| crystal | space group | case | functional | remark | result |
|---|---|---|---|---|---|
| regular O atom near the a-HfO$_2$/a-In$_3$GaZn$_2$O$_8$ interface | - | 6.6 Å into the amorphous In3GaZn2O8 from interface 2, total charge +1, reaction: O-H → H on another O, sought towards the channel's middle | r2SCAN + harmonic transition-state theory | one path at one site in one model; may include a change elsewhere in the stack; only H's modes are counted; no tunnelling; not checked against measurements | forward H/D kinetic isotope effect at 125 °C 3.0; forward H/D kinetic isotope effect at 400 °C 2.0; hydrogen/deuterium rate ratio of the back reaction at 125 °C 3.6; hydrogen/deuterium rate ratio of the back reaction at 400 °C 2.3 |
| gaseous TaCl2Br3 | - | name: tribromodichlorotantalum | B2GP-PLYP-D3(BJ)//ωB97X-D3(BJ) | not checked against measurements | IE_v 10.22 eV; adiabatic ionization energy (rearranged cation) 9.37 eV; vertical electron affinity EA_v 2.32 eV; electron affinity (adiabatic) 2.55 eV; vertical detachment energy (VDE) of the anion 2.72 eV |
| W2C | P-31m | Al on C's site, the lowest of the inequivalent sites | DFT-r2SCAN | - | net Bader charge of aluminum 1.82 e; Al site moment, m(Al) 0.0 Bohr magnetons; relaxation volume ΔV$_{rel}$ 11.6 Å³; nearest Al–W separation 2.33 Å |
| SiH$_2$ on Ni/Si-terminated NiSi(111) | - | - | r2SCAN+rVV10//rev-vdW-DF2 | the same calculation in rev-vdW-DF2 missed its lab check | E$_f$ (vs. SiH$_4$(g), H$_2$(g)) -0.79 eV |
| amorphous SiO2 with 4.1 OH per nm², carrying the product of O-H* + Ru(EtCp)(dmpd) → O-Ru(EtCp)* + Hdmpd | - | reaction Ru(EtCp)* + H2 → RuH* + EtCpH, 1.45 nm² cell | r2SCAN+rVV10 | a structure isn't fully relaxed; one patch of a glass that a learned potential made; the precursor's own reaction is doubtful; the reference surface isn't in its lowest form; the reference surface relaxed to a lower form; the slab has a lower form | d(Ru–H) of the new bond in the product 1.56 Å |
| added oxygen atom in amorphous WSi$_2$ | - | mean over cells | r2SCAN on a learned potential's geometries | a learned potential made the glass; too high, as those sites weren't relaxed in DFT | median energy of its other sites above the most stable 2.34 eV |
| monoclinic HfO2 | P21/c | interstitial N, charge +2, C1 symmetry, local vibrational mode: the 2nd highest of 2, an asymmetric O-N-O stretch | RPBE at r2SCAN's lattice | its lab check passed, but had no case like this | vibrational frequency in the harmonic approximation 889 cm^-1 |
| W | Im$\bar{3}$m, #229 | off-center O on the W site | LAK + defect scattering theory | spin-orbit coupling would change it | residual resistivity per atomic percent in the dilute limit 16.2 μΩ cm per at.% |
| the reaction Ir(C2H4)2(acac)(g) + 47/4 O2(g) → Ir(s) + 9 CO2(g) + 15/2 H2O(g) | - | acac: acetylacetonate | RPBE//rev-vdW-DF2 | this method missed its lab check, putting depositions too far uphill | ZPE-uncorrected reaction energy (electronic energies only) -48.98 eV; thermodynamic driving force as ΔG of reaction at 200 °C, each gas at 1 bar -51.00 eV; thermodynamic driving force as ΔG of reaction at 300 °C, each gas at 1 bar -51.46 eV; thermodynamic driving force as ΔG of reaction at 400 °C, each gas at 1 bar -51.93 eV |
| rock-salt ScS | Fm-3m | r2SCAN structure | LAK + Boltzmann transport with a constant mean free path | the same calculation in r2SCAN missed its lab check | apparent carrier concentration from the magnitude of the mean Hall coefficient at 295 K 3.55 ×10²² cm⁻³; 295 K Hall mobility per nm of MFP 2.04 cm²/(V s) |
| amorphous In-Ga-Zn oxide (In:Ga:Zn = 5:1:3) | - | In atom (bonded to 5 O at 2.01 to 2.53 Å), defect-free, quenched sample 4 | DFT-r2SCAN | such values missed their lab check, which had only other elements; a learned potential made the glass | C_Q(¹¹⁵In) 187 MHz; η$_Q$ 0.82 |
| C2H6 adsorbed on Ru(10-11) | - | - | rev-vdW-DF2 | this method missed its lab check | adsorption energy E$_{ads}$ (negative = bound) -0.36 eV; E$_f$ (vs. CH$_4$(g), H$_2$(g)) 0.36 eV |